Simulation summary

[r²SCAN] CaMgTl2Cl6 (R-3, No. 148): harmonic average of the effective mass of holes over crystal directions = 2.018 m₀
[LDA] TeSnO4 (P213, No. 198) (remark: doubtful): harmonic average of the effective mass of holes over crystal directions = 3.027 m₀
[MS1] lithium azide (LiN3) (R-3m, No. 166) (remark: doubtful): harmonic average of the effective mass of holes over crystal directions = 2.036 m₀
[LAK] MgBeZn4Se6 (P3m1, No. 156): harmonic average of the effective mass of holes over crystal directions = 0.451 m₀
[PBEsol] K2PtS2 (Immm, No. 71) (remark: doubtful): harmonic average of the effective mass of holes over crystal directions = 1.477 m₀
[TASK] AlInS2Se (Cc, No. 9) (remark: doubtful): harmonic average of the effective mass of holes over crystal directions = 2.806 m₀
[PBEsol] CdGeIn4O8 (R3m) (remark: doubtful: the gap is so narrow that the bands may be inverted): harmonic average of the effective mass of holes over crystal directions = 1.498 m₀
[PBEsol] HfPb2SiO8 (I-4m2, No. 119): harmonic average of the effective mass of holes over crystal directions = 3.831 m₀, second-order elastic constant C11 = 242.5 GPa, second-order elastic constant C12 = 69.70 GPa, second-order elastic constant C13 = 110.4 GPa, second-order elastic constant C33 = 357.2 GPa
[r2SCAN+rVV10] GeSb4STe6 (P-3m1, No. 164) (remark: doubtful: the gap is so narrow that the bands may be inverted): harmonic average of the effective mass of holes over crystal directions = 0.091 m₀
[LDA] CsRbCa2Bi2 (P4mm, No. 99) (remark: doubtful): harmonic average of the effective mass of holes over crystal directions = 0.827 m₀
[HISS] Ag4Sn2S2Te3Se (P1, No. 1): harmonic average of the effective mass of holes over crystal directions = 1.006 m₀, ΔE_mix vs. Cmc21 Ag2SnSSe2 and Cmc21 Ag2SnSTe2 = 2.409 meV atom⁻¹
[EV93] Ga4BP5 (I-4m2, No. 119): harmonic average of the effective mass of holes over crystal directions = 0.262 m₀
[LDA] PtSnS (Pca21, No. 29) (remark: doubtful): harmonic average of the effective mass of holes over crystal directions = 0.385 m₀
[LDA] Ca2MgO3 (P-3m1, No. 164): harmonic average of the effective mass of holes over crystal directions = 0.870 m₀, VRH shear modulus G = 89.74 GPa, polycrystalline Young's modulus (Hill) = 221.9 GPa, second-order elastic constant C11 = 249.2 GPa, second-order elastic constant C12 = 87.60 GPa
[BEEF-vdW] SrGaSb (P3m1, No. 156): harmonic average of the effective mass of holes over crystal directions = 0.258 m₀, VRH shear modulus G = 16.22 GPa, polycrystalline Young's modulus (Hill) = 41.69 GPa, second-order elastic constant C11 = 57.31 GPa, second-order elastic constant C12 = 20.35 GPa
[PBEsol+D3] InAl4P5 (I-4, No. 82): harmonic average of the effective mass of holes over crystal directions = 0.322 m₀
[r²SCAN] Au3PS4 (Pmn21, No. 31) (remark: doubtful: it relaxed to a cell whose proportions differ from the given one's by over 8%): harmonic average of the effective mass of holes over crystal directions = 1.551 m₀
[rev-vdW-DF2] CaHgI2 (R-3m, No. 166): harmonic average of the effective mass of holes over crystal directions = 0.604 m₀, VRH shear modulus G = 5.90 GPa, polycrystalline Young's modulus (Hill) = 14.65 GPa, second-order elastic constant C11 = 23.83 GPa, second-order elastic constant C12 = 5.62 GPa
[WC] TaIrSi (F-43m, No. 216) (remark: doubtful): harmonic average of the effective mass of holes over crystal directions = 0.691 m₀
[r²SCAN] Sr2ZnAsBi (Cmc21, No. 36): harmonic average of the effective mass of holes over crystal directions = 0.146 m₀
[HLE16] BaAg2SiS3Se (Cm, No. 8): harmonic average of the effective mass of holes over crystal directions = 0.711 m₀
[MVS] HfMo2O8 (P-3m1): harmonic average of the effective mass of holes over crystal directions = 4.293 m₀
[LDA] Ga4AlAs5 (I-4, No. 82): harmonic average of the effective mass of holes over crystal directions = 0.113 m₀
[PBEsol] Sn6SiO8 (F-43m) (remark: doubtful): harmonic average of the effective mass of holes over crystal directions = 1.500 m₀